| Crystal | System | Functional | Remark | Result |
|---|---|---|---|---|
| amorphous mixed oxide of indium, gallium and zinc in the atomic proportions 1:2:1 | 13 O atoms (those within 4 Å of the defect) at an O vacancy holding one H (charge +1; as H on metal; the missing O was bonded to 2 In, 1 Ga and 1 Zn; nearest metals Zn at 2.0 Å, In at 2.2 Å, In at 2.3 Å, Ga at 2.5 Å and In at 3.3 Å) | r2SCAN | not checked against measurements; a learned potential made the glass; without the cell's charged background, about 0.2 eV higher per unit of positive charge | mean O 1s binding energy shift in the initial-state approximation, relative to the same atoms without the defect 0.15 eV |
| amorphous mixed oxide of indium, gallium and zinc in the atomic proportions 4:1:1 | 102 O atoms, defect-free, melt-quenched sample 5 | r2SCAN | not checked against measurements; a learned potential made the glass | average initial-state chemical shift in O 1s binding energy for the 17 sites that are 4-fold coordinated by indium, referenced to the mean over all oxygen sites 0.07 eV; average O 1s binding energy of the 4 atoms bound to 1 In, 1 Ga and 1 Zn relative to that of all O atoms (initial-state approximation) -0.14 eV |
| amorphous mixed oxide of indium, gallium and zinc in the atomic proportions 1:4:1 | 19 non-hydroxyl O atoms (those within 4 Å of the defect) at an O vacancy holding two H (charge +2; as one H on metal and a hydroxyl; the missing O was bonded to 3 Ga and 1 Zn; nearest metals Ga at 1.8 Å, Ga at 2.0 Å, Ga at 2.4 Å, Zn at 2.7 Å and Ga at 3.5 Å) | r2SCAN | not checked against measurements; a learned potential made the glass; without the cell's charged background, about 0.2 eV higher per unit of positive charge | mean O 1s binding energy shift in the initial-state approximation, relative to the same atoms without the defect 0.20 eV |
| amorphous mixed oxide of indium, gallium and zinc in the atomic proportions 1:3:6 | 11 O atoms (those within 4 Å of the defect) at an O vacancy (charge 0; the missing O was bonded to 4 Zn; nearest metals Zn at 1.6 Å, Zn at 1.8 Å, Zn at 1.9 Å, Zn at 2.6 Å and Ga at 3.5 Å) | r2SCAN | not checked against measurements; a learned potential made the glass | mean O 1s binding energy shift in the initial-state approximation, relative to the same atoms without the defect 0.02 eV |
| amorphous mixed oxide of indium, gallium and zinc in the atomic proportions 2:3:1 | 11 O atoms (those within 4 Å of the defect) at an O vacancy (charge 0; the missing O was bonded to 2 In, 1 Ga and 1 Zn; nearest metals Zn at 1.6 Å, Ga at 1.7 Å, In at 2.4 Å, In at 2.6 Å and In at 3.5 Å) | r2SCAN | not checked against measurements; a learned potential made the glass | mean O 1s binding energy shift in the initial-state approximation, relative to the same atoms without the defect 0.05 eV |
| a-In-Zn-O (cation ratio In:Zn = 1:5) | 11 O atoms (those within 4 Å of the defect) at an O vacancy holding one H (charge +1; as H on metal; the missing O was bonded to 4 Zn; nearest metals Zn at 1.9 Å, Zn at 2.0 Å, Zn at 2.1 Å, Zn at 2.1 Å and Zn at 3.5 Å) | r2SCAN | not checked against measurements; a learned potential made the glass; without the cell's charged background, about 0.2 eV higher per unit of positive charge | mean O 1s binding energy shift in the initial-state approximation, relative to the same atoms without the defect 0.18 eV |
| amorphous mixed oxide of indium, gallium and zinc in the atomic proportions 5:1:3 | 17 O atoms (those within 4 Å of the defect) at an O vacancy with one H 2.5 Å away (charge -1; as H on metal; the missing O was bonded to 2 In, 1 Ga and 1 Zn; the metals nearest to the vacant site are In at 1.8 Å, In at 1.9 Å, In at 2.7 Å, In at 3.3 Å and Ga at 3.6 Å) | r2SCAN | not checked against measurements; a learned potential made the glass; it may ionize in a larger cell; metals trap two of the electrons, and in HSE06 such forms are almost never as stable as charge +1; without the cell's charged background, about 0.2 eV higher per unit of positive charge | mean O 1s binding energy shift in the initial-state approximation, relative to the same atoms without the defect -0.11 eV |
| amorphous mixed oxide of indium, gallium and zinc in the atomic proportions 5:1:6 | 20 non-hydroxyl O atoms (those within 4 Å of the defect) at an O vacancy holding two H (charge +2; as one H on metal and a hydroxyl; the missing O was bonded to 4 Zn; nearest metals Zn at 1.9 Å, Zn at 1.9 Å, Zn at 2.0 Å, Zn at 2.0 Å and Ga at 3.6 Å) | r2SCAN | not checked against measurements; a learned potential made the glass; without the cell's charged background, about 0.2 eV higher per unit of positive charge | mean O 1s binding energy shift in the initial-state approximation, relative to the same atoms without the defect 0.14 eV |
| amorphous In-Ga oxide (In:Ga = 1:2) | 14 O atoms (those within 4 Å of the defect) at an O vacancy (charge +2; the missing O was bonded to 2 In and 1 Ga; nearest metals Ga at 2.0 Å, In at 2.1 Å, In at 2.5 Å, In at 3.0 Å and In at 3.2 Å) | r2SCAN | not checked against measurements; a learned potential made the glass; without the cell's charged background, about 0.2 eV higher per unit of positive charge | mean O 1s binding energy shift in the initial-state approximation, relative to the same atoms without the defect 0.26 eV |
| a-In-Zn-O (cation ratio In:Zn = 5:1) | 9 O atoms (those within 4 Å of the defect) at interstitial H (charge -1; as H on metal; nearest metals Zn at 1.7 Å, In at 2.0 Å, Zn at 2.5 Å, Zn at 3.2 Å and In at 3.3 Å) | r2SCAN | not checked against measurements; a learned potential made the glass; usually not the lowest form at this charge; without the cell's charged background, about 0.2 eV higher per unit of positive charge | mean O 1s binding energy shift in the initial-state approximation, relative to the same atoms without the defect -0.08 eV |
| amorphous mixed oxide of indium, gallium and zinc in the atomic proportions 3:1:1 | 12 O atoms (those within 4 Å of the defect) at an O vacancy holding one H (charge -1; as H on metal; the missing O was bonded to 4 In; nearest metals In at 2.2 Å, In at 2.3 Å, In at 2.5 Å, In at 2.6 Å and Ga at 3.5 Å) | r2SCAN | not checked against measurements; a learned potential made the glass; it may ionize in a larger cell; metals trap two of the electrons, and in HSE06 such forms are almost never as stable as charge +1; without the cell's charged background, about 0.2 eV higher per unit of positive charge | mean O 1s binding energy shift in the initial-state approximation, relative to the same atoms without the defect 0.03 eV |
| a-Ga-Zn-O (cation ratio Ga:Zn = 1:2) | 10 O atoms (those within 4 Å of the defect) at an O vacancy (charge 0; the missing O was bonded to 3 Ga; nearest metals Ga at 1.4 Å, Ga at 1.7 Å, Ga at 2.4 Å, Zn at 3.4 Å and Zn at 3.7 Å) | r2SCAN | not checked against measurements; a learned potential made the glass; includes a lasting rearrangement of the glass | mean O 1s binding energy shift in the initial-state approximation, relative to the same atoms without the defect -0.15 eV |
| a-Ga-Zn-O (cation ratio Ga:Zn = 1:1) | 12 O atoms (those within 4 Å of the defect) at an O vacancy (charge 0; the missing O was bonded to 2 Ga and 1 Zn; nearest metals Ga at 1.2 Å, Ga at 1.7 Å, Zn at 2.7 Å, Ga at 3.1 Å and Zn at 3.3 Å) | r2SCAN | not checked against measurements; a learned potential made the glass | mean O 1s binding energy shift in the initial-state approximation, relative to the same atoms without the defect -0.08 eV |
| a-In-Ga-O (cation ratio In:Ga = 2:1) | 15 O atoms (those within 4 Å of the defect) at an O vacancy holding one H (charge +1; as H on metal; the missing O was bonded to 3 In and 1 Ga; nearest metals In at 2.2 Å, In at 2.2 Å, In at 2.2 Å, Ga at 2.3 Å and Ga at 4.0 Å) | r2SCAN | not checked against measurements; a learned potential made the glass; without the cell's charged background, about 0.2 eV higher per unit of positive charge | mean O 1s binding energy shift in the initial-state approximation, relative to the same atoms without the defect 0.16 eV |
| amorphous mixed oxide of indium, gallium and zinc in the atomic proportions 10:1:1 | 10 O atoms (those within 4 Å of the defect) at an O vacancy (charge 0; the missing O was bonded to 4 In; nearest metals In at 1.4 Å, In at 2.1 Å, In at 2.2 Å, In at 2.5 Å and In at 3.8 Å) | r2SCAN | not checked against measurements; a learned potential made the glass; it may ionize in a larger cell | mean O 1s binding energy shift in the initial-state approximation, relative to the same atoms without the defect 0.00 eV |
| a-Ga-Zn-O (cation ratio Ga:Zn = 2:1) | 11 non-hydroxyl O atoms (those within 4 Å of the defect) at interstitial H (charge -1; as a hydroxyl; nearest metals Ga at 2.4 Å, Zn at 2.6 Å, Zn at 2.7 Å, Zn at 3.1 Å and Ga at 3.2 Å) | r2SCAN | not checked against measurements; a learned potential made the glass; metals trap two of the electrons; without the cell's charged background, about 0.2 eV higher per unit of positive charge | mean O 1s binding energy shift in the initial-state approximation, relative to the same atoms without the defect -0.02 eV |